Computed values

Q: What does hybrid DFT (HSE06) give for Hg3MgTe4 in P-43m, no. 215?
A: The formation energy referenced to the F-43m phases of HgTe and MgTe is 7.179 meV per atom.

Task: estimate the DFT (LDA) result for HgMg3Te4 in P-43m, no. 215.
Answer: formation energy referenced to the F-43m phases of HgTe and MgTe 8.407 meV per atom

Q: What does LAK give for MgHgTe2 in P-4m2 (remark: doubtful: it includes the strain energy of another functional's geometry)?
A: The formation energy referenced to the F-43m phases of HgTe and MgTe is 10.56 meV per atom.